Calculated properties

Calculations on barium bismuth scandium oxide (Ba20Bi3Sc8O28) in Pmmm with DFT-r2SCAN yield a magnetic moment per atom of 0.0 Bohr magnetons per atom. With DFT-r2SCAN, we obtain for palladium rhodium sulfide (Pd7RhS8) in Pm a magnetic moment per atom of 0.0 Bohr magnetons per atom. Calculations on barium strontium beryllium oxide (Ba3Sr3Be2O8) in C2 with DFT-r2SCAN yield a magnetic moment per atom of 0.0 Bohr magnetons per atom. With r2SCAN+rVV10, we obtain for AgMnF9 in P-3 (remark: the magnetic order is undecided) a magnetic moment per atom of 0.3 Bohr magnetons per atom. Calculations on intermetallic La6Rh5 in P-31c with DFT-r2SCAN yield a magnetic moment per atom of 0.0 Bohr magnetons per atom. With DFT-r2SCAN, we obtain for scandium molybdenum nitride (ScMoN2) in P6_3/mmc a magnetic moment per atom of 0.0 Bohr magnetons per atom. With DFT-r2SCAN, we obtain for NaSc24Sb6N21 in P-31m a magnetic moment per atom of 0.0 Bohr magnetons per atom. Calculations on lithium lutetium oxide (Li3LuO3) in P2_1/m with DFT-r2SCAN yield a magnetic moment per atom of 0.0 Bohr magnetons per atom. With DFT-r2SCAN, we obtain for ordered Mg0.5Zn0.5O in Cm a magnetic moment per atom of 0.0 Bohr magnetons per atom. With DFT-r2SCAN, we obtain for Zn30SiTe29 in P1 (remark: the magnetic order is undecided) a magnetic moment per atom of 0.0 Bohr magnetons per atom. With DFT-r2SCAN, we obtain for intermetallic Th4ZrAgIn2 in I4/mcm a magnetic moment per atom of 0.0 Bohr magnetons per atom. Calculations on lithium zinc nitride (Li6Zn3N4) in P-3m1 with DFT-r2SCAN yield a magnetic moment per atom of 0.0 Bohr magnetons per atom. Calculations on BiVMoO7 in P21 with r2SCAN+rVV10 yield a magnetic moment per atom of 0.0 Bohr magnetons per atom. Calculations on KSnAs in P63mc with DFT-r2SCAN yield a magnetic moment per atom of 0.0 Bohr magnetons per atom. With DFT-r2SCAN, we obtain for Pm2Y2O5Se in P-3m1 (remark: 4f moments left out) a magnetic moment per atom of 0.0 Bohr magnetons per atom. With DFT-HSE06, we obtain for Mg7OsMo16O56 in P1 a magnetic moment per atom of 0.0 Bohr magnetons per atom. With r2SCAN+U, we obtain for titanium tungsten oxide (TiWO5) in Cmcm a magnetic moment per atom of 0.0 Bohr magnetons per atom. Calculations on magnesium orthostannate (Mg2SnO4) in Pnma with DFT-r2SCAN yield a magnetic moment per atom of 0.0 Bohr magnetons per atom. With DFT-r2SCAN, we obtain for molybdenum iron boride (Mo2FeB2) in P4/mbm a magnetic moment per atom of 0.0 Bohr magnetons per atom. Calculations on magnesium nickel fluoride (MgNi2F6) in P-31m with r2SCAN+U+rVV10 (remark: the magnetic order is undecided) yield a magnetic moment per atom of 0.0 Bohr magnetons per atom. Calculations on RbGaAl2As2Te2 in I-4m2 with HSE06+D3 yield a magnetic moment per atom of 0.0 Bohr magnetons per atom. With DFT-r2SCAN, we obtain for barium tantalum nitride (BaTaN2) in P4/nmm (remark: the magnetic order is undecided) a magnetic moment per atom of 0.1 Bohr magnetons per atom. Calculations on Hf2AsN2 in C2/m with HSEsol yield a magnetic moment per atom of 0.0 Bohr magnetons per atom. With DFT-r2SCAN, we obtain for magnesium orthotellurate (Mg3TeO6) in Pna2_1 a magnetic moment per atom of 0.0 Bohr magnetons per atom.